Simulation summary

DFT-r2SCAN run on HgZnSn2P4 in No. 82 finished: atomic volume = 24 Å³ per atom
r2SCAN+rVV10 run on Sn3GeO4 in R3 finished: atomic volume = 17 Å³ per atom
DFT-r2SCAN run on V2Cr2C3 in No. 63 finished: atomic volume = 9 Å³ per atom
DFT-r2SCAN run on La7Mg2N8 in No. 164 finished: atomic volume = 17 Å³ per atom
DFT-PBEsol run on Co2Be2Si in No. 139 finished: atomic volume = 9 Å³ per atom
DFT-r2SCAN run on La3Co2Ge2H3O in No. 44 finished: atomic volume = 16 Å³ per atom
r2SCAN+D4 run on VW2B3 in No. 63 finished: atomic volume = 10 Å³ per atom
r2SCAN+rVV10 run on Li2InSb in No. 225 finished: atomic volume = 21 Å³ per atom
DFT-r2SCAN run on Hf2CCl2 in P-3m1 finished: atomic volume = 18 Å³ per atom
r2SCAN+rVV10 run on Tl2Pb2ZrTe5 in P41 finished: atomic volume = 33 Å³ per atom
DFT-r2SCAN run on Ag2BeGeTe4 in I-42m finished: atomic volume = 29 Å³ per atom
r2SCAN+rVV10 run on CdSiN2 in No. 122 finished: atomic volume = 12 Å³ per atom
DFT-r2SCAN run on Re2Al3Si in No. 99 finished: atomic volume = 14 Å³ per atom
DFT-r2SCAN run on SrCa3Al6O12 in No. 160 finished: atomic volume = 17 Å³ per atom
DFT-r2SCAN run on MgZn7Pd2O10 in No. 115 finished: atomic volume = 12 Å³ per atom
DFT-r2SCAN run on Li2TaNbO4 in Pmma finished: atomic volume = 10 Å³ per atom